[r²SCAN+U+rVV10] PbInVCl6 (P312): EFG tensor eigenvalue V_zz for Pb = 10.2 ×10²¹ V/m², EFG asymmetry parameter η at the Pb site = 0.00, EFG tensor eigenvalue V_zz for In = -0.43 ×10²¹ V/m², EFG asymmetry parameter η at the In site = 0.00, absolute value of the nuclear quadrupole coupling constant of indium = 7.99 MHz, position of the highest-frequency peak in the indium NQR spectrum = 1.33 MHz